With r2SCAN, we obtain for Au<sub>2</sub>Ca<sub>5</sub> [C2/c, no. 15] (uniaxial [010] strain of -1.2%) a largest Au–ligand distance in the first coordination shell of 3.643 Å and a mean transverse strain ε<sub>trans</sub> of 0.409 %.

With PBEsol+SOC, we obtain for RhTeZn [F-43m, no. 216] a density of states N(E) averaged over approximately E<sub>F</sub> ± 0.2 eV of 0.461 states/eV per atom.

Calculations on LaMnNP [P4/nmm] (spins alternating (110) planes) with LDA yield a magnetic moment of 0.00 μ_B/atom.

Calculations on L10-ordered AuFe with PBEsol yield a volume per atom of 14.4 Å³ per atom.

With GAM, we obtain for AlCo<sub>5</sub>IrMo [Amm2, no. 38] ((100) biaxial strain, ε = -0.5%) (remark: doubtful: the average over energy may be far from the value at the Fermi level itself, and can even change the other way) a density of states N(E) averaged over approximately E<sub>F</sub> ± 0.2 eV of 1.369 states/eV per atom.

Calculations on C3H2F6O4S2 [P21] (at 2 GPa) with HSE06+D3 yield a largest S–ligand distance in the first coordination shell of 1.420 Å and a volume change of -12.40 %.

With SevenNet-0 (machine-learned potential), we obtain for MoV<sub>7</sub> [P4/mmm, no. 123] a volume per atom of 13.8 Å³ per atom.

With LDA, we obtain for Y6Rh2Al5SnGe4 [Amm2] a density of states N(E) averaged over approximately E<sub>F</sub> ± 0.4 eV of 0.381 states/eV per atom.

Calculations on Al<sub>2</sub>As<sub>2</sub>NSb [Imm2, no. 44] with HSEsol yield a density of states N(E) averaged over approximately E<sub>F</sub> ± 0.2 eV of 0.224 states/eV per atom.

With WC, we obtain for Al<sub>3</sub>NiPt<sub>2</sub> [P-4m2, no. 115] a density of states N(E) averaged over approximately E<sub>F</sub> ± 0.2 eV of 0.509 states/eV per atom.

With HSE06, we obtain for Cd<sub>3</sub>SeSn<sub>2</sub>Te<sub>4</sub> [I4mm, no. 107] a theoretical electronic band gap of 0.00 eV.

With HLE17, we obtain for Be2SnGePAs3 [P1] (at 1.5 GPa) a theoretical direct band gap of 1.542 eV.

With PBEsol, we obtain for AgCoCuTi [Pmmm, no. 47] a density of states N(E) averaged over approximately E<sub>F</sub> ± 0.2 eV of 0.969 states/eV per atom and an average Fermi velocity of 2.457 10⁵ m/s.

With SevenNet-0 (machine-learned potential), we obtain for MgTi3Co4 [R-3m] a volume per atom of 13.4 Å³ per atom.

Calculations on C<sub>18</sub>H<sub>16</sub>N<sub>2</sub>O<sub>4</sub> [P-1, no. 2] with DD-RSH-CAM yield a theoretical direct band gap of 4.993 eV.

With OFR2, we obtain for Cu<sub>3</sub>S<sub>4</sub>Sb [Amm2, no. 38] (ordered Ima2 structure) (remark: doubtful: it includes the strain energy of another functional's geometry) an energy relative to the P-43m ordering of 41.25 meV atom⁻¹.

Calculations on Ca<sub>3</sub>STe<sub>2</sub> [P-3m1, no. 164] with r2SCAN yield a heat of formation of -2.06 eV atom⁻¹.

Calculations on NbReSe<sub>8</sub>Ta<sub>2</sub> [Pmm2, no. 25] with PBEsol yield a density of states N(E) averaged over approximately E<sub>F</sub> ± 0.4 eV of 0.393 states/eV per atom.

With PBEsol, we obtain for CuNi<sub>2</sub>PdSn<sub>4</sub> [P-3m1, no. 164] a heat of formation of -0.30 eV atom⁻¹.

Calculations on SnSeTe [I212121] with HSE06 yield a calculated density of 4.850 g cm⁻³, a ⟨d<sub>NN</sub>⟩ of 2.618 Å, a unit-cell edge length a of 6.247 Å, a b of 6.590 Å and an average nearest-neighbor distance at the 4-coordinate Sn site of 2.651 Å.

Calculations on alpha-PbO [P4/nmm] with rVV10 yield a conduction-band effective mass of 0.31 m_0.

Calculations on BiNa<sub>2</sub>O<sub>4</sub>Y [P2/m, no. 10] with optB88-vdW yield a hole effective mass (harmonic mean over directions) of 1.019 m_0.

With r2SCAN, we obtain for Ti8Ru3Cu5 [P4mm] a volume per atom of 14.4 Å³ per atom.

Calculations on GaMnRh<sub>2</sub> [Fm-3m, no. 225] with r2SCAN yield a compression modulus of 194 GPa.

Calculations on CoMnNi<sub>2</sub>Pd<sub>2</sub> [P2/m, no. 10] (uniaxial [010] strain of -1.5%) with PBEsol yield a unit-cell edge length a of 4.429 Å, a b of 2.611 Å, a cell length c of 6.340 Å, a calculated density of 10.07 g cm⁻³, a ⟨d<sub>NN</sub>⟩ of 2.523 Å and a minimum distance from Ni to its nearest neighbors of 2.498 Å.

Calculations on B<sub>4</sub>GaMn<sub>2</sub>W [Pmmm, no. 47] with BEEF-vdW yield a density of states N(E) averaged over approximately E<sub>F</sub> ± 0.2 eV of 0.427 states/eV per atom, a spin polarization ratio near the Fermi energy of -16.70 % and a largest on-site spin moment of 1.512 Bohr magnetons.

With evGW0@PBEsol, we obtain for Bi<sub>2</sub>MgTe<sub>4</sub> [R-3m, no. 166] a theoretical direct band gap of 1.105 eV.

Calculations on Sc2AuAl [P4/mmm] with PBEsol yield a min. optical phonon freq. at Γ (imag. as negative) of 85.91 cm^-1.

With r2SCAN+rVV10, we obtain for Au3InSn2 [P4mm] a calculated density of 12.03 g cm⁻³, a ⟨d<sub>NN</sub>⟩ of 2.913 Å, a unit-cell edge length a of 3.476 Å, a cell length c of 10.78 Å and a d<sub>avg</sub> (Au site to first-shell neighbours) of 2.930 Å.

With r2SCAN+D3(BJ), we obtain for F<sub>6</sub>NNiO<sub>2</sub> [Cmmm, no. 65] (at the lattice parameters of PtNO<sub>2</sub>F<sub>6</sub>) a ⟨d<sub>NN</sub>⟩ of 1.576 Å and an average nearest-neighbor distance at the 6-coordinate Ni site of 1.768 Å.

Calculations on CuPd<sub>6</sub>Sb<sub>2</sub> [P-62m, no. 189] with r2SCAN (remark: doubtful) yield a density of states N(E) averaged over approximately E<sub>F</sub> ± 0.2 eV of 0.473 states/eV per atom.

Calculations on Co<sub>4</sub>FeMn<sub>3</sub> [P4/mmm, no. 123] with PET-OMat-S (machine-learned potential) yield a compression modulus of 162 GPa.